Computed values

Q: What does RPBE on rescaled r2SCAN geometries give for F at an interstitial site (F_i) in hexagonal Os (#194) (in equilibrium with F2 at 1 bar, compound phases excluded) (remark: not checked against measurements)?
A: The log₁₀ solubility of F (F/host atomic ratio) at 100 °C is -78.2, the log₁₀ solubility of F (F/host atomic ratio) at 400 °C is -45.4 and the log₁₀ solubility of F (F/host atomic ratio) at 800 °C is -30.2.

Q: What does HSE06 give for a complex of substitutional Ga on the Si site and substitutional Ga on the Si site (Ga_Si–Ga_Si) in 4H-SiC (lowest-energy configuration for each charge state) (remark: the spin is unsure; not checked against measurements)?
A: The relaxation volume of the defect with charge 0 is 8.5 Å3, the rate of change of formation energy with (001) in-plane biaxial tensile strain at charge 0 is -144 meV/%, the strain sensitivity of the defect formation energy under [100] uniaxial tensile stress, signed minimum over orientations (q = 0) is -116 meV/% and the strain derivative of the defect formation energy for uniaxial stress along [100] (tensile strain positive), charge state 0, maximum over defect orientations is 62 meV/%.

Q: What does PBEsol give for the band of the symmetric C-H stretch of CH3 bonded to three Ru (3 modes per cell) at the reacting site after the step AlMe2* → AlMe* + Me* (earlier: AlMe3 monomer dissociates at its bond to Me) on pristine Ru(0001) (cell area 1.0 nm²) (remark: such values missed their lab check in r2SCAN+rVV10; one Me had left the Al atom beforehand, which the equation doesn't show; the product may have lower forms)?
A: The intensity-weighted band center in the harmonic approximation is 2640 cm⁻¹.

Task: estimate the PBEsol on HSE06 geometries result for a complex of substitutional C on the O site and substitutional Hf on the Zr site (C_O–Hf_Zr) in baddeleyite (ZrO2) (charge +3, spin 1/2, on the O site with 3 Zr at a mean 2.09 Å, about C1 symmetry, nucleus: Zr with 7 O at 2.09 to 2.23 Å, 2.92 Å from the atom with the most spin) (remark: the isotropic part lacks core polarization).
Answer: ⁹¹Zr anisotropic hyperfine coupling constant b (A∥ = a + 2b) -2.17 MHz

Task: estimate the r2SCAN+rVV10//rev-vdW-DF2 result for the reaction AlH3(N(CH3)3)* → AlH2(N(CH3)3)* + H* on Al-terminated RuAl(100) precovered with 2.5 Me-amd per nm² (1.61 nm² cell, Me-amd: N,N'-dimethylacetamidinate) (remark: the same calculation in rev-vdW-DF2 missed its lab check on clean surfaces' barriers; the clean surface's cell may differ in width).
Answer: transition-state energy relative to that on the clean surface, both referenced to the gas phase 0.44 eV

Q: What does LAK on r2SCAN geometries give for a Ga atom (bonded to 5 O; 3.94 Å from the defect) at an O vacancy with one H 3.2 Å away (charge -1; as H on metal; the missing O was bonded to 1 In and 2 Ga; the metals nearest to the vacant site are In at 1.7 Å, Ga at 1.7 Å, Ga at 2.2 Å, Ga at 2.6 Å and Ga at 3.5 Å) in amorphous In-Ga mixed oxide with a molar In-to-Ga ratio of 1:1 (remark: such values missed their lab check; a learned potential made the glass; metals trap two of the electrons, and in HSE06 such forms are almost never as stable as charge +1; includes a lasting rearrangement of the glass)?
A: The ⁷¹Ga QCC (C_Q) is 6.0 MHz.

Q: What does HSE06-D3(BJ)//r2SCAN+rVV10 give for the reaction Ga(CH3)2* + H* → GaCH3* + CH4(g) (elimination from an adsorbed fragment; the group's CH3 leaves with the other site's H, and its Ga atom bonds to that site) at neighbouring atoms of two dimers in one row (Si-Ga(CH3)2 and Si-H) on 2×1-reconstructed Si(001) with all other surface sites terminated by H (2.36 nm² supercell) (remark: its k-points omit Γ, so the gap may be too wide)?
A: The computed thin-slab band gap with surface states for the starting surface is 2.40 eV, the highest occupied orbital energy E_HOMO of the unreacted slab (vacuum level at zero) is -5.49 eV, the slab LUMO energy relative to vacuum before the reaction step is -3.08 eV, the computed transition-state bandgap of the thin slab with surface states included is 2.20 eV, the computed band gap of the thin slab after the reaction step (surface states included, any gas-phase product removed) is 2.36 eV and the highest occupied level of the slab relative to the vacuum level after the reaction and removal of any gaseous product is -5.47 eV.

Q: What does r2SCAN on HSE06 geometries give for a complex of substitutional Ge on the Al site and a N interstitial (Ge_Al–N_i) in AlN (spin-1/2 center with charge +1, near-Cs symmetry)?
A: The total spin-up minus spin-down population of the Al atoms is 0.06 electrons, the total spin-up minus spin-down population of the Ge atoms is -0.01 electrons and the total spin-up minus spin-down population of the N atoms is 0.94 electrons.

Task: estimate the r2SCAN molecular dynamics result for the Ga recoil in hexagonal GaN (#186) (wurtzite, coordinated by 4 N, 192-atom supercell at 0 K, recoil direction about 3° from [11-20] and 33° from the direction to a bonded neighbor, impact parameter 0.2 Å with the Ga atom 3.2 Å ahead, single trajectory at a recoil energy of 74 eV) (remark: the pseudopotentials are a few % off in the closest collision).
Answer: excess potential energy over the defect-free crystal at t = 651.34 fs 19.87 eV

Q: What does PBEsol on rescaled r2SCAN geometries give for the complex of substitutional Cu_Ir with off-centre O_Ir in cubic Ir (#225) (108-site supercell, pair separation 3.34 Å, lattice-site separation 3.85 Å, 2 common host neighbors, O coordinated by 3 Ir) (remark: the same calculation in r2SCAN missed its lab check on indium's pairs in Cu and Ag; may include binding to the vacancy beside O)?
A: The binding energy (positive for attraction) is -0.013 eV.

Q: What does r2SCAN on r2SCAN+rVV10 geometries give for a Si atom (bonded to O and 3 C) of intact adsorbed SiMe3(OH) on bare Cu(111) surface (1.14 nm⁻² coverage) (remark: the hole is probably overscreened in this small cell)?
A: The Bader charge of Si with the core hole (hole charge included) is 2.19 e and the adsorbate's uptake of Bader electrons in response to core ionisation (overstates the charge transfer) is 0.35.

Task: estimate the r2SCAN result for an O atom (bonded to 4 Zn; 3.99 Å from the defect) at an O vacancy holding one H (charge +1; as H on metal; the missing O was bonded to 3 Zn; nearest metals Zn at 1.7 Å, Zn at 1.8 Å, Zn at 2.7 Å, Zn at 2.9 Å and Zn at 3.2 Å) in amorphous In-Zn oxide (In:Zn = 1:2) (remark: such values missed their lab check; a learned potential made the glass).
Answer: C_Q(¹⁷O) 1.84 MHz and electric field gradient asymmetry parameter 0.52

Q: What does r2SCAN+rVV10 give for the ligand transfer F* + BI3 → I* + BFI2, which hands I to a top Zn atom (originally bonded to 4 F and 1 O) on fluorinated hexagonal wurtzite (P6_3mc) ZnO(10-10) with 11.9 F/nm² (1.34 nm² surface cell) (remark: this method missed its lab check on barriers; a higher saddle may lie on the way; the surface is metastable, as it has a lower form)?
A: The forward activation barrier starting from the adsorbed reactant is 0.11 eV, the apparent activation barrier relative to the separated reactants is -1.40 eV and the activation energy of the reverse reaction, measured from the adsorbed products is 0.24 eV.

Task: estimate the LAK with a full core hole on r2SCAN geometries result for the mean spectrum of 8 random O atoms in amorphous In-Zn mixed oxide with a molar In-to-Zn ratio of 2:1 (defect-free quenched configuration #7, spectral broadening 1 eV, measured ZnO peak used as the energy calibration standard) (remark: such values missed their lab check; a learned potential made the glass).
Answer: onset energy of the oxygen K-edge NEXAFS spectrum at the 0.25 Mb level 531.44 eV, O K-edge XAS intensity-weighted average energy (IWAE, 528–548 eV) 538.24 eV, position of the 1st of 2 absorption peaks at the O K edge 533.4 eV and O K-edge XAS peak position (peak 2 of 2) 536.6 eV

Task: estimate the PBEsol + transition-state theory with r2SCAN vibrations result for an isolated Mo adatom on C11b-phase MoSi2(110) with Mo/Si termination (non-reconstructed surface) (remark: the same calculation in r2SCAN missed its lab check on pure metals' adatoms; its lowest form is Mo on Si's site plus Si adatom; this ideal face wouldn't be stable in equilibrium; may not be converged with the cell's size).
Answer: log10 of the mass-transfer surface diffusivity δ_s·D_s in cm^3/s along [-110] at 100 °C, stoichiometric composition -61.3, log10 of the mass-transfer surface diffusivity δ_s·D_s in cm^3/s along [-110] at 300 °C, stoichiometric composition -43.2 and log10 of the mass-transfer surface diffusivity δ_s·D_s in cm^3/s along [-110] at 400 °C, stoichiometric composition -38.2

Task: estimate the PBEsol on HSE06 geometries result for Tc on Ti's site in rutile TiO2 (P42/mnm) (charge -2, spin 3/2, about Cs symmetry, nucleus: Ti with 6 O at 2.00 to 2.03 Å, 3.58 Å from the atom with the most spin) (remark: not checked against measurements; this charge is never the stable one).
Answer: ⁴⁷Ti QCC 10.4 MHz

Task: estimate the HSE06-D3//r2SCAN+rVV10 result for atomic N adsorbed on bare NiO(100) (coverage 0.73 per nm²) (remark: not checked against measurements; no Hubbard U; a bond of the surface opens).
Answer: electronic adsorption energy ΔE_ads, exothermic negative -2.04 eV and adsorption energy per half N2 molecule consumed, free N2 as reference 2.87 eV

Task: estimate the TASK on r2SCAN geometries result for ZnSe (F-43m) with a substitutional nitrogen concentration of 1.4×10²¹ cm⁻³ (6.25% of the selenium sublattice) (neutral dopants in a periodic supercell, undoped r2SCAN lattice parameters, without SOC) (remark: not checked against measurements).
Answer: ΔE_VBM (doped minus undoped, host cores aligned) 0.033 eV, VBM spectral weight 92 %, projection of the VBM state onto N 5.7 %, ΔE_CBM (doped minus undoped, host cores aligned) -0.278 eV, conduction-band-edge spectral weight after doping 91 % and atom-projected weight of N at the conduction band edge E_C 5.2 %

Task: estimate the HSE06 ΔSCF on r2SCAN+rVV10 geometries result for a surface Hf atom (bonded to 5 F and O, and to N of the adsorbate; 1.7 Å below the adsorbate-free surface's top heavy atom) beside intact adsorbed N2H4 on amorphous HfO2 with 6.7 F per nm² (coverage 0.84 per nm²) (remark: its lab check passed, but had no case like this; one small patch, and a learned potential made the glass; the surface is metastable, as it has a lower form; a bond of the surface opens; less sure for a transition metal in a compound).
Answer: Hf 4f7/2 binding energy shift relative to the substrate peak 1.40 eV

Task: estimate the PBE0-D3(BJ) on r2SCAN+rVV10 geometries result for the reaction Na-O + H2 → Na-H + H-O of one molecule with one Na-O bond in Na2Si2O5 glass (single typical site, bond length 2.23 Å, first shell of target Na: 5 O, of leaving O: 1 Si and 3 Na, angles to the bond at O: 97°, 97°, 134°) (remark: the same calculation in r2SCAN+rVV10 missed its lab check on reaction energies; a learned potential made the glass; other bonds change too; the search is unsure in glasses with a metal; the attacked bond doesn't fully break).
Answer: product-state energy with the free molecule plus empty glass as the zero of energy (negative = more stable) 1.53 eV

Task: estimate the r2SCAN result for interstitial H near the interface of amorphous Al2O3 on ZnO(11-20) (d = 5.5 Å from interface 1 into ZnO, 1 O bond(s) for q = +1, 3 Zn bond(s) for q = -1) (remark: one site in one model; the same calculation in HSE06 missed its lab check).
Answer: effective correlation energy U_eff at charge state 0 -1.83 eV

Q: What does r2SCAN give for substitutional Ti on the Ga site at the As-core 30° Shockley partial in cubic GaAs (#216) (Burgers vector 1/6⟨112⟩, line along ⟨110⟩, glide plane (111), core structure: glide set, with its core atoms paired along the line, one defect per 16.0 Å of line) (remark: this method missed its lab check in Si)?
A: The defect–dislocation interaction energy at defect charge q = 0, with attraction counted as positive is 0.47 eV.

Task: estimate the r2SCAN result for substitutional Sn on the Al site (Sn_Al) in cubic ordered Ga0.75Al0.25P (#215) (ordered alloy).
Answer: Bader charge of the Sn atom in charge state +1 1.07 e

Task: estimate the ωB97M-V/C-PCM//B3LYP-D4 result for the formation of Mo(O)2(OH)(NH2) and Mo(O)2Cl(OH) from HCl and Mo(O)2(OH)(NHMo(O)2(OH)) in an aqueous medium (1 molar in pure water, molecules treated as undissociated, explicit solvent omitted) (remark: checked against only a few measurements).
Answer: G(products) − G(reactants) at 25 °C -77.8 kJ mol⁻¹

Q: What does r2SCAN give for an extra Mg atom in amorphous Ni50Zr50 (relaxed from the largest voids, mean over sites) (remark: this method missed its lab check; a learned potential made the glass; single hops understate the barrier to diffusion)?
A: The E_m of the easiest single hop is 1.18 eV.

Q: What does r2SCAN+rVV10 give for one Sr atom on a substrate-free 1T-HfS2 single layer with an isolated S vacancy in the upper atomic plane of S (landing site when arriving from above) (remark: this method missed its lab check)?
A: The z coordinate relative to the sheet's mid-plane is 2.84 Å.

Task: estimate the r2SCAN result for substitutional N on the O site (N_O) in MgO (net magnetization 1 μB (q = 0), 0 μB (q = -1)) (remark: the carrier changes its orbital on the way; from an extrapolated curve; such barriers missed their lab check, and real ones can be far lower).
Answer: classical h⁺ capture barrier (CCD curve crossing, q_initial = -1) 0.07 eV

Task: estimate the HSE06 result for Ar at an interstitial site (Ar_i) in zinc-blende BP (each chemical potential set to the energy per atom of the pure element) (remark: a lower state may be missing; not checked against measurements).
Answer: formation energy with the Fermi level at midgap 12.54 eV, preferred defect charge q with the electron chemical potential at mid-gap 0.00 e, formation energy in the +1 charge state with the Fermi level at the valence band maximum 11.82 eV and formation energy in the 0 charge state with the Fermi level at the valence band maximum 12.54 eV

Task: estimate the B2GP-PLYP-D3(BJ)//ωB97X-D3(BJ) result for the gas-phase ion-pair formation e⁻ + MnCp(CO)(PF3) → MnCp(PF3)⁻ + CO⁺ + e⁻ (remark: not checked against measurements; a ground state's spin is unsure; spin-contaminated).
Answer: thermochemical reaction threshold ΔE(0 K) 14.99 eV

Q: What does r2SCAN with a full core hole give for an O atom (neighbours Zn at 1.88 Å (which has 3 O), Ga at 1.90 Å (4 O), Zn at 1.99 Å (4 O), In at 2.21 Å (6 O)) in low-density non-crystalline InGaZnO4 (mass density 5.53 g/cm³) (defect-free quenched configuration #5, spectral broadening 1 eV, measured ZnO peak used as the energy calibration standard) (remark: not checked against measurements; a learned potential made the glass)?
A: The oxygen K-edge photoabsorption cross section at peak 1 of 4 is 1.11 Mb, the O K-edge XANES peak height (absolute cross section, 2nd of 4 peaks) is 1.19 Mb, the O K-edge NEXAFS cross section at the 3rd of 4 maxima is 0.65 Mb and the O K-edge absorption cross section at the 4th of 4 peaks is 0.36 Mb.

Task: estimate the HSE06 ΔSCF result for a Si atom (bonded to 1 H at 1.51 Å, 1 O at 1.66 Å and 2 Si at 2.32 to 2.35 Å; bonded to the added H; 1.1 Å into the Si from the interface) at a regular Si-Si bond with added 2 H (charge +2; 0.6 Å into the Si from the interface) in a stack of Si4O5N2 on Si(001) (remark: atoms' shifts narrowly missed their lab check; one small model of the interface; the frozen core made Si's shifts 12% too large in test molecules).
Answer: Si 2p core-level shift relative to the mean binding energy inside defect-free Si 2.05 eV

Task: estimate the r2SCAN ΔSCF on r2SCAN+rVV10 geometries result for a C atom (in CHO2; bonded to H and 2 O) of reacted HCOOH (split into CHO2 (on Y) and H (on O)) on fluorinated bixbyite Y2O3(111), with 3.1 bridging F per nm² (coverage 0.52 per nm²) (remark: its lab check passed, but had no case like this; other products may be lower; less sure, as electrons probably drifted into a level that the hole pulls down).
Answer: BE(C 1s) relative to E_vac of the surface prior to adsorption (single-line experimental calibration) 293.45 eV